DFT results

Ra₃CoC₃N₃ in P6₃/m, No. 176 was studied in Boltzmann equation in r²SCAN, where its share of the lattice thermal conductivity that is tunnelling between modes in r2SCAN at 300 K equals 4.34 %, its ratio of the best direction's lattice thermal conductivity to the worst's at 300 K by the Boltzmann equation in r2SCAN equals 1.90, its lattice thermal conductivity in its worst direction at 300 K by the Boltzmann equation in r2SCAN equals 2.14 W/(m K), its mean width of the phonons, as a share of their frequency, in r2SCAN at 300 K equals 3.0 % and its mean lattice thermal conductivity at 300 K by the Boltzmann equation in r2SCAN equals 2.78 W/(m K).
Sr₃BO₃As in P6₃/mmc, No. 194 was studied in Boltzmann equation in r²SCAN, where its share of the lattice thermal conductivity that is tunnelling between modes in r2SCAN at 300 K equals 5.09 %, its ratio of the best direction's lattice thermal conductivity to the worst's at 300 K by the Boltzmann equation in r2SCAN equals 1.16, its lattice thermal conductivity in its worst direction at 300 K by the Boltzmann equation in r2SCAN equals 2.56 W/(m K), its mean width of the phonons, as a share of their frequency, in r2SCAN at 300 K equals 2.2 % and its mean lattice thermal conductivity at 300 K by the Boltzmann equation in r2SCAN equals 2.83 W/(m K).
GaHo₃O₆ in Cmc2₁, No. 36 was studied in Boltzmann equation in r²SCAN, where its share of the lattice thermal conductivity that is tunnelling between modes in r2SCAN at 300 K equals 5.82 %, its ratio of the best direction's lattice thermal conductivity to the worst's at 300 K by the Boltzmann equation in r2SCAN equals 1.56, its lattice thermal conductivity in its worst direction at 300 K by the Boltzmann equation in r2SCAN equals 4.81 W/(m K), its mean width of the phonons, as a share of their frequency, in r2SCAN at 300 K equals 1.8 % and its mean lattice thermal conductivity at 300 K by the Boltzmann equation in r2SCAN equals 5.96 W/(m K).
Within Boltzmann equation in r²SCAN, CaSr₃O₄ in I4/mmm, No. 139 is found to have a share of the lattice thermal conductivity that is tunnelling between modes in r2SCAN at 300 K of 5.45 %, a ratio of the best direction's lattice thermal conductivity to the worst's at 300 K by the Boltzmann equation in r2SCAN of 1.06, a lattice thermal conductivity in its worst direction at 300 K by the Boltzmann equation in r2SCAN of 6.31 W/(m K), a mean width of the phonons, as a share of their frequency, in r2SCAN at 300 K of 5.8 % and a mean lattice thermal conductivity at 300 K by the Boltzmann equation in r2SCAN of 6.56 W/(m K).
In₂ZnCu₂S₅ in Cm, No. 8 was studied in Boltzmann equation in r²SCAN, where its share of the lattice thermal conductivity that is tunnelling between modes in r2SCAN at 300 K equals 1.65 %, its ratio of the best direction's lattice thermal conductivity to the worst's at 300 K by the Boltzmann equation in r2SCAN equals 1.12, its lattice thermal conductivity in its worst direction at 300 K by the Boltzmann equation in r2SCAN equals 7.78 W/(m K), its mean width of the phonons, as a share of their frequency, in r2SCAN at 300 K equals 2.1 % and its mean lattice thermal conductivity at 300 K by the Boltzmann equation in r2SCAN equals 8.17 W/(m K).
Within Boltzmann equation in r²SCAN, TiSrSi₂O₇ in Cmcm, No. 63 is found to have a share of the lattice thermal conductivity that is tunnelling between modes in r2SCAN at 300 K of 13.3 %, a ratio of the best direction's lattice thermal conductivity to the worst's at 300 K by the Boltzmann equation in r2SCAN of 2.48, a lattice thermal conductivity in its worst direction at 300 K by the Boltzmann equation in r2SCAN of 2.15 W/(m K), a mean width of the phonons, as a share of their frequency, in r2SCAN at 300 K of 2.5 % and a mean lattice thermal conductivity at 300 K by the Boltzmann equation in r2SCAN of 4.25 W/(m K).
Within Boltzmann equation in r²SCAN, MgAg₂SiTe₄ in I4̄2m, No. 121 is found to have a share of the lattice thermal conductivity that is tunnelling between modes in r2SCAN at 300 K of 7.48 %, a ratio of the best direction's lattice thermal conductivity to the worst's at 300 K by the Boltzmann equation in r2SCAN of 1.39, a lattice thermal conductivity in its worst direction at 300 K by the Boltzmann equation in r2SCAN of 0.95 W/(m K), a mean width of the phonons, as a share of their frequency, in r2SCAN at 300 K of 3.9 % and a mean lattice thermal conductivity at 300 K by the Boltzmann equation in r2SCAN of 1.20 W/(m K).
Within Boltzmann equation in r²SCAN, hexagonal GaNaCs₂F₆ is found to have a share of the lattice thermal conductivity that is tunnelling between modes in r2SCAN at 300 K of 16.85 %, a ratio of the best direction's lattice thermal conductivity to the worst's at 300 K by the Boltzmann equation in r2SCAN of 1.11, a lattice thermal conductivity in its worst direction at 300 K by the Boltzmann equation in r2SCAN of 1.12 W/(m K), a mean width of the phonons, as a share of their frequency, in r2SCAN at 300 K of 4.6 % and a mean lattice thermal conductivity at 300 K by the Boltzmann equation in r2SCAN of 1.20 W/(m K).
In₃YN₄ in Cm, No. 8 was studied in Boltzmann equation in r²SCAN, where its share of the lattice thermal conductivity that is tunnelling between modes in r2SCAN at 300 K equals 0.16 %, its ratio of the best direction's lattice thermal conductivity to the worst's at 300 K by the Boltzmann equation in r2SCAN equals 1.42, its lattice thermal conductivity in its worst direction at 300 K by the Boltzmann equation in r2SCAN equals 38.52 W/(m K), its mean width of the phonons, as a share of their frequency, in r2SCAN at 300 K equals 0.3 % and its mean lattice thermal conductivity at 300 K by the Boltzmann equation in r2SCAN equals 45.73 W/(m K).
Within Boltzmann equation in r²SCAN, Th6PdC4 in Cmcm is found to have a share of the lattice thermal conductivity that is tunnelling between modes in r2SCAN at 300 K of 7.15 % and a mean width of the phonons, as a share of their frequency, in r2SCAN at 300 K of 2.3 %.
Within Boltzmann equation in r²SCAN, Al₂AgLiSe₄ in I4̄, No. 82 is found to have a share of the lattice thermal conductivity that is tunnelling between modes in r2SCAN at 300 K of 4.16 %, a ratio of the best direction's lattice thermal conductivity to the worst's at 300 K by the Boltzmann equation in r2SCAN of 1.09, a lattice thermal conductivity in its worst direction at 300 K by the Boltzmann equation in r2SCAN of 2.27 W/(m K), a mean width of the phonons, as a share of their frequency, in r2SCAN at 300 K of 2.6 % and a mean lattice thermal conductivity at 300 K by the Boltzmann equation in r2SCAN of 2.41 W/(m K).
Zn₃Li₂F₈ in C2/m, No. 12 was studied in Boltzmann equation in r²SCAN, where its share of the lattice thermal conductivity that is tunnelling between modes in r2SCAN at 300 K equals 10.86 %, its ratio of the best direction's lattice thermal conductivity to the worst's at 300 K by the Boltzmann equation in r2SCAN equals 2.10, its lattice thermal conductivity in its worst direction at 300 K by the Boltzmann equation in r2SCAN equals 2.69 W/(m K), its mean width of the phonons, as a share of their frequency, in r2SCAN at 300 K equals 3.6 % and its mean lattice thermal conductivity at 300 K by the Boltzmann equation in r2SCAN equals 4.51 W/(m K).